Computed values

crystal & case & method & remark & AIM charge of the reacting Zn atom in the transition structure [e] & AIM charge of the reacting O atom in the transition structure [e] & AIM charge of the reacting B atom in the transition structure [e] & AIM charge of the reacting Cl atom in the transition structure [e] \\
\hline
bare wurtzite ZnO(10-10) & reaction BCl3 → BCl2* + Cl* (dissociative adsorption), 1.34 nm² cell & r2SCAN+rVV10 & charges from the smooth valence density & 1.26 & -1.50 & 2.11 & -0.58 \\